{"formula": "trigonal W₂VSnS₈", "sg": "P3m1", "xc": "rMS-RPBEl", "DOS within ~0.4 eV of E_F [states/eV per atom]": 0.362, "spin polarization near the Fermi level [%]": 37.73, "largest single-site spin moment (m_max) [μ_B]": 1.269}
{"formula": "Rb2PdH6", "sg": "Fm-3m", "xc": "PET-OMat-S+D3(BJ) (machine-learned potential)", "remark": "without LO-TO splitting", "ω_max(Γ) [cm^-1]": 1943}
{"formula": "orthorhombic Cr₃B₄", "sg": "Immm", "xc": "WC", "DOS within ~0.2 eV of E_F [states/eV per atom]": 0.645}
{"formula": "GeSc2Te4", "sg": "I-4", "xc": "WC", "effective mass of electrons [m_e]": 0.78}
{"formula": "FeRhCu", "sg": "P4/nmm", "xc": "MACE-MPA-0 (machine-learned potential)", "cell volume per atom [Å³/atom]": 13.0}
{"formula": "trigonal V₂O", "sg": "P3̄m1", "xc": "r²SCAN", "theoretical density [g cm⁻³]": 6.248, "average nearest-neighbor distance ⟨d_NN⟩ [Å]": 2.076, "a-axis length [Å]": 2.679, "average nearest-neighbor distance at the 3-coordinate V site [Å]": 2.076}
{"formula": "orthorhombic Na₃NbS₂Se₂", "sg": "Cmm2", "xc": "r²SCAN", "formation energy per atom [eV/atom]": -1.20}
{"formula": "orthorhombic Mg₃FeO₄", "sg": "Cmmm", "xc": "PET-OMat-S (machine-learned potential)", "remark": "not the ground state", "cell volume per atom [Å³/atom]": 9.9}
{"formula": "TaNb3Au8", "sg": "Immm", "xc": "HISS", "calculated band-gap energy [eV]": 0.00}
{"formula": "trigonal LuAlSi₂", "sg": "P3̄m1", "xc": "HSE06", "formation energy per atom [eV/atom]": -0.40}
{"formula": "tetragonal Ba₂SnTiO₆", "sg": "P4/mmm", "case": "input geometry: Pmm2, No. 25", "xc": "MACE-MPA-0 (machine-learned potential)", "cell volume per atom [Å³/atom]": 13.8}
{"formula": "Nb2Ru3IrCo2", "sg": "Pmm2", "xc": "r²SCAN", "calculated band-gap energy [eV]": 0.00}